formula	symmetry	system	theory	remark	result
zincblende GaAs	F-43m, cubic	complex of N incorporated on the As sublattice and S incorporated on the As sublattice, charge 0, spin 1/2, about Cs symmetry, nucleus: As with 4 Ga at 2.44 to 2.55 Å, 2.55 Å from the atom with the most spin, mean of 2 alike	DFT-HSE06	this charge is never the stable one; probably depends on the cell's size; the isotropic part lacks core polarization; in a test radical the isotropic part was over 25% off the all-electron value	⁷⁵As isotropic hyperfine coupling constant a_iso 175 MHz; axial component T of the As-75 hyperfine tensor (A∥ = a_iso + 2T) 13.9 MHz
In adatom on bare GaN(10-10)	-	-	r2SCAN+rVV10	this method missed its lab check on barriers; the search for paths was incomplete; a saddle lies slightly off the traced path; a lower route may have been missed	E_a for hopping along the fast-diffusion direction 0.320 eV
α-AlF3(01-12) at its sixfold site	-	reaction Al(NMe2)2* + F* + Ga(NMe2)3(g) → Al(NMe2)3* + GaF(NMe2)2(g) at a top Al atom (originally bonded to 6 F), 1.92 nm² cell	ωB97M-V//r2SCAN+rVV10	not checked against measurements; a state may be metastable	reaction energy for uptake of the ligand 0.47 eV
strontium-doped Hf0.5Zr0.5O2 in the polar Pca2_1 phase, Sr on 3.12% of cation sites with compensating V_O on 1.56% of O sites	-	(001)-oriented film at +3% epitaxial strain, biaxial, one Zr16Hf15SrO63 special quasirandom structure, uniform switching through the Pbcm phase, oxygen ions passing through the cation planes	r2SCAN+rVV10	-	transition-state cell volume normalised by the number of cation sites 33.96 Å3; calculated VBM–CBM gap (at the transition state) 3.3 eV
unmodified AlN (10-10) surface	-	ordered monolayer of the phosphonic acid C4H11O3P (R-PO(OH)2 → RPO3H* + H*, R = butyl, H* on a surface anion), 3.24 × 10¹⁴ molecules/cm², 1 per cell	rev-vdW-DF2	protons moved, so the layer isn't quite the equation's product	number of gauche defects in the chains 0 per cell; average number of bonds between adsorbate and surface, N_b 2 per molecule; bond length ⟨r(O_mol–Al_surf)⟩ 1.76 Å
β-Ga2O3	C2/m	Mg on Ga's site next to Mg on Ga's site, charge +1, spin 3/2, on the Ga site with 6 O at a mean 2.00 Å and the Ga site with 6 O at a mean 2.00 Å, about C1 symmetry, nucleus: Ga with 4 O at 1.81 to 1.91 Å, 3.63 Å from the atom with the most spin	DFT-HSE06	-	⁶⁹Ga quadrupole coupling constant 31.9 MHz; quadrupolar asymmetry parameter η_Q 0.22; Voronoi spin population of the atom -0.005 electrons; atomic s spin population ρ_s (PAW sphere) -0.005 electrons; local p-channel spin population (PAW-sphere projection) -0.010 electrons; d-orbital spin population in the atom's PAW sphere 0.006 electrons
gaseous SnCl3(OSiH3)	-	name: trichloro(siloxo)tin	G0W0@ωB97X-D3(BJ)//ωB97X-D3(BJ)	not checked against measurements	negative of the energy of occupied level 2 relative to vacuum, counted from the highest, degenerate levels grouped 12.1 eV; negative of the energy of occupied level 3 relative to vacuum, counted from the highest, degenerate levels grouped 12.4 eV; negative of the energy of occupied level 4 relative to vacuum, counted from the highest, degenerate levels grouped 12.8 eV; negative of the energy of occupied level 5 relative to vacuum, counted from the highest, degenerate levels grouped 13.7 eV; negative of the energy of occupied level 6 relative to vacuum, counted from the highest, degenerate levels grouped 14.7 eV; negative of the energy of occupied level 7 relative to vacuum, counted from the highest, degenerate levels grouped 15.0 eV
gas-phase protolysis TaH2Cp2F + HF → TaHCp2F2 + H2	-	-	ωB97M-V//ωB97X-D3(BJ)	this method missed its lab check on transition metals' reaction enthalpies	298 K reaction enthalpy -90.3 kJ/mol; ΔG_rxn (100 °C, 1 bar) -84.7 kJ/mol; ΔG_rxn (200 °C, 1 bar) -83.3 kJ/mol; ΔG_rxn (300 °C, 1 bar) -82.1 kJ/mol; ΔG_rxn (400 °C, 1 bar) -81.0 kJ/mol
amorphous ternary oxide containing indium and zinc in a mole ratio of 1 to 5	-	Zn atom (bonded to 5 O; 3.74 Å from the defect) at interstitial H (charge -1; as H on metal; nearest metals Zn at 1.7 Å, In at 1.9 Å, Zn at 2.7 Å, Zn at 2.8 Å and Zn at 3.0 Å)	HSE06 on r2SCAN geometries	such values missed their lab check; a learned potential made the glass; usually not the lowest form at this charge; includes a lasting rearrangement of the glass; the sign means little, as η is near 1	nuclear quadrupole coupling constant C_Q of ⁶⁷Zn -11.5 MHz
shorted MIM capacitor with Ru(0001) electrodes and a tetragonal (P42/nmc) ZrO2(100) dielectric	-	8 cation planes thick, clamped to the polar phase's lattice, pseudocubic indices, fourfold axis in the plane along the polar phase's long axis, hcp Ru strained to fit the film, abrupt single-domain model	HSE06 band edges on the r2SCAN+rVV10 line-up	this method missed its lab check; the electrode is strained by up to 5.5%; the film's middle turned polar	interfacial E_C − E_F (top and bottom average) 1.96 eV; average p-type Schottky barrier height of the two interfaces 3.58 eV
interstitial H near the interface of Al2O3 on cation-terminated In0.5Ga0.5As(001)	-	0.1 Å into the amorphous Al2O3 from interface 1, the upper cation-terminated (001) face of In0.5Ga0.5As against Al2O3, bonded to 1 O at charge +1, bonded to 1 O at charge -1	DFT-HSE06	one site in one model; one charge is only metastable; the H stays a proton, with its electrons on the stack's own atoms; this method missed its lab check	thermodynamic charge-state transition energy (+1/-1) measured from the valence band top of amorphous Al2O3 3.36 eV; separation between the amorphous Al2O3 conduction-band edge and the +1/-1 trap level, E_C − E_t 2.08 eV; ε(0/-1) − E_VBM, In0.5Ga0.5As 0.82 eV; energy from the 0/-1 defect transition level up to the In0.5Ga0.5As CBM -0.30 eV; thermodynamic charge-state transition energy (0/-1) measured from the valence band top of amorphous Al2O3 3.18 eV; separation between the amorphous Al2O3 conduction-band edge and the 0/-1 trap level, E_C − E_t 2.26 eV
Si(100)-(2×1), with one H on each dimer atom	-	band of the Si-H stretch of SiH bonded to three Si (3 modes per cell) at the reacting site before the step Si-H* + CoCp2 → Si-C5H5* + CoH(C5H5), 1.2 nm² cell	DFT-PBEsol	not checked against measurements; rough, from few k-points	IR band intensity per simulation cell (sum over both field directions parallel to the surface) 56 km/mol
O vacancy near the interface of amorphous Al2O3 on the (001) surface of bixbyite In2O3	-	4.8 Å into the bixbyite In2O3 from interface 2, at a site bonded to 4 In, Fermi level at the VBM of bixbyite In2O3, against O2 molecules	DFT-r2SCAN	one site in one model; not checked against measurements	ΔH_f (q = 0) 4.11 eV
rutile SnO2	-	Ni incorporated on the Sn sublattice, charge -1, spin 3/2, about D2h symmetry, nucleus: Ni with 6 O at 2.00 to 2.03 Å, part of the defect and with the most spin	DFT-HSE06	transition-metal guests' couplings missed their lab check; the ground state is unsure; the orbital term is left out, and may be large	b(⁶¹Ni) (A∥ = a_iso + 2b) 16.3 MHz
MoI* → Mo* + I* on Si-terminated Mo5Si3(110)	-	-	optB88-vdW//rev-vdW-DF2	the same calculation in rev-vdW-DF2 missed its lab check	E_TS − E_IS, with the adsorbed reactant as initial state 1.16 eV
gaseous In(PH3)	-	name: (phosphine)indium	binary-encounter-Bethe (BEB) theory on G0W0 levels//ωB97X-D3(BJ)	not checked against measurements	total EI cross section (8 eV) 1.55 Å²; total EI cross section (10 eV) 2.51 Å²; total EI cross section (12 eV) 3.49 Å²; total EI cross section (15 eV) 4.96 Å²; total EI cross section (20 eV) 7.15 Å²; total EI cross section (30 eV) 9.65 Å²
amorphous phase of La2Si2O7	-	reaction Si-O + NH3 → Si-NH2 + H-O of one molecule with one Si-O bond, for cleavage of an individual 1.62 Å Si–O bond chosen for a low-lying transition state, target Si bearing 4 O, departing O shared by 1 Si and 2 La at 85° and 125° to that bond	rev-vdW-DF2 on r2SCAN+rVV10 geometries	barely checked against measurements; a learned potential made the glass; other bonds change too; probably about 0.2 eV too low, to judge by coupled cluster on molecules; the search is unsure in glasses with a metal; the highest of 3 saddles; includes the molecule's move from another atom, where it may react more easily; a higher saddle may lie on the way	energy barrier relative to the most stable pre-reaction complex at the bond 1.52 eV
bare W(110) slab	-	C atom (bonded to 3 C, and to W of the surface) of intact adsorbed Ru(EtCp)2, surface coverage 0.88 nm⁻²	r2SCAN ΔSCF on r2SCAN+rVV10 geometries	its lab check passed, but had no case like this; partly dissociated, with a bond stretched by over 18%	C 1s core-level binding energy (CLBE, Fermi-level reference, aligned to one measured peak) 283.80 eV
monoclinic ZrO2(001) hydroxylated to 7.5 bridged OH groups/nm²	-	C atom (in C9H24N3Zr; bonded to 2 H, N and C; one of 3 alike) of the adsorbed product of the step O-H* + Zr(NEtMe)4 → O-Zr(NEtMe)3* + HNEtMe, surface coverage 0.93 nm⁻²	r2SCAN+rVV10	the product may have lower forms	C-H bond distance 1.10 Å; C-N bond distance 1.45 Å; C–C bond length 1.53 Å; z coordinate relative to the highest non-hydrogen atom of the slab without adsorbate 2.3 Å
adsorbed H atom on CO-precovered Ru(10-15), CO precoverage 5.9 × 10¹⁴ cm⁻²	-	lateral cell area: 1.69 nm²	RPBE//rev-vdW-DF2	the same calculation in rev-vdW-DF2 missed its lab check on clean surfaces; the clean surface's cell may differ in width	coverage-induced change in adsorption energy from the clean surface (positive if weaker) 0.10 eV
polar Pca2_1 HfO2(001) slab between the (110) faces of two tungsten electrodes shorted together	-	8 cation planes thick, bcc W strained to fit the film, abrupt single-domain model, polarization counted from cubic fluorite, with 1/2 O added for each outermost cation at its top interface, polarized toward the top interface, planes counted from the interface that the polarization points away from	r2SCAN+rVV10	not checked against measurements	out-of-plane polar shift between the cation and anion sublattices at cation layer 8 0.38 Å
cubic Pt	Fm-3m, cubic	He interstitial, most stable position, referenced to gas-phase He	r2SCAN+rVV10 on rescaled r2SCAN geometries	not checked against measurements; run without spin, though r2SCAN would give the crystal moments	solution energy without ZPE correction 5.08 eV; zero-point-corrected dissolution energy (zero-point term from r²SCAN) 5.18 eV
β-phase Si3N4(0001) with surface group densities of 6.0 nm⁻² (NH2) and 6.0 nm⁻² (NH)	-	reaction N-H* + Co(iPr-amd)2 → N-Co(iPr-amd)* + HiPr-amd (first ligand exchange; iPr-amd = N,N'-diisopropylacetamidinato), lateral cell area of 1.50 nm²	RPBE//r2SCAN+rVV10	not checked against measurements	energy required to desorb the gaseous product -1.22 eV
ordered Hf0.5Zr0.5O2	Pc, monoclinic	complex of La incorporated on the Hf sublattice and Y incorporated on the Hf sublattice, polar orthorhombic phase, Hf and Zr in alternate (001) planes, charge -1, spin 1/2, about C1 symmetry, nucleus: Zr with 7 O at 2.03 to 2.28 Å, 2.07 Å from the atom with the most spin	DFT-HSE06	this charge is never the stable one; the isotropic part is numerically unsure by about 3 MHz; the isotropic part lacks core polarization	isotropic component of the ⁹¹Zr hyperfine tensor 15.1 MHz
thermal ALD of MoSi2 from MoCl5 followed by SiCl4 and then H2 on the Si-terminated h-MoSi2(10-11) surface	-	doses: 10 Pa for 2 s then 100 Pa for 10 s then 100 Pa for 10 s, with 5 s purges	a mean-field microkinetic model on optB88-vdW//rev-vdW-DF2 (worse than guessing on published processes)	this model missed its lab check; some by-products' volatility is assumed; saturation is unsure, as dense layers rebuild the surface; etching; that may be false, as this functional puts deposition too far uphill; the amount may depend on the film's assumed reach	net number of Mo atoms deposited per unit area per cycle at 400 °C -5.0 atoms/nm²; net number of Si atoms deposited per unit area per cycle at 400 °C -10 atoms/nm²
FeF3(01-12) at its fivefold site	-	reaction FeCl* + 2 F* → Fe vacancy + FeF2Cl(g) at a top Fe atom (originally bonded to 5 F), 1.33 nm² cell	RPBE//r2SCAN+rVV10	not checked against measurements; a state may be metastable	energy to desorb the etch product 2.01 eV
reaction MoCp(CO)2* → Mo(CO)2* + (Cp)* on Mo(110) precovered with 11.4 O per nm²	-	lateral cell area: 1.75 nm²	harmonic transition-state theory on RPBE//rev-vdW-DF2	the layer has a lower arrangement that the search missed; the barrier may be far too high, as the path may not begin at the reactant's lowest pose; the surface itself rearranges; the layer rearranges into a higher form than its reference, and a lower one may exist; the saddle is mainly another motion than the bond's breaking	log10(k_1/s⁻¹), forward step, T = 200 °C -17.8; log10(k_1/s⁻¹), forward step, T = 300 °C -12.2; log10(k_1/s⁻¹), forward step, T = 400 °C -8.2
initially bare bixbyite Y2O3(111) surface after replacement of 4.6 O/nm² with Br (2 Br per O replaced)	-	removal of one surface atom as YBr3(g), A = 1.94 nm² per surface cell	rev-vdW-DF2//r2SCAN+rVV10	not checked against measurements; a rebuilt layer, which a real surface needn't reach; an upper bound	E_rem, lowest value among the sites found, any ligands sourced from the surface 2.39 eV
gas-phase protolysis YCp3 + HCOOH → Y(HCOO)Cp2 + CpH	-	-	ωB97X-D3(BJ)	-	length of the newly formed Y–O bond in the first product 2.33 Å; Mayer bond index for the Y-O bond formed in the first product 0.91; Hirshfeld partial charge on the Y atom of the first product 0.59 e; H–C internuclear separation for the new bond in the second-listed product 1.11 Å; BO_Mayer(H–C) of the new bond in product 2 0.92
RuO2/o-Hf0.5Zr0.5O2/RuO2 stack in short circuit ((001)-oriented Pca2_1 film, O-terminated (100) electrodes)	-	8 cation planes thick, ordered alloy, rutile RuO2 strained to fit the film, abrupt single-domain model, polarization counted from cubic fluorite, with 1/2 O removed and 1/2 N added for each outermost cation at its top interface, polarized toward the top interface, at the interface that the polarization points toward	r2SCAN+rVV10	not checked against measurements; an electrode reconstructed; the film became distorted at an interface; the film reconstructed here	2D density of N(film)···Ru(electrode) close contacts 3.8 per nm²; d_min(N_film–Ru_electrode) 1.86 Å; interatomic distance averaged over N(film)···Ru(electrode) contacts 1.92 Å; 2D density of Hf(film)···O(electrode) close contacts 6.3 per nm²; d_min(Hf_film–O_electrode) 2.00 Å; interatomic distance averaged over Hf(film)···O(electrode) contacts 2.11 Å
In2O3 (amorphous)	-	O atom (bonded to 3 In; 3.54 Å from the defect) at interstitial H (charge +1; as a hydroxyl; nearest metals In at 2.7 Å, In at 2.7 Å, In at 2.7 Å, In at 3.2 Å and In at 3.8 Å)	HSE06 on r2SCAN geometries	such values missed their lab check; a learned potential made the glass; the structure isn't a minimum in HSE06	¹⁷O NMR quadrupolar coupling parameter C_Q 6.07 MHz
hafnon (HfSiO4)	-	Ba incorporated on the Hf sublattice	DD-RSH-CAM	this charge state isn't settled	shortest Ba–O separation, defect charge +2 2.43 Å; Ba displacement from the ideal lattice site, charge state +2 0.42 Å; shortest Ba–O separation, defect charge 0 2.37 Å; Ba displacement from the ideal lattice site, charge state 0 0.07 Å; shortest Ba–O separation, defect charge -1 2.38 Å; Ba displacement from the ideal lattice site, charge state -1 0.06 Å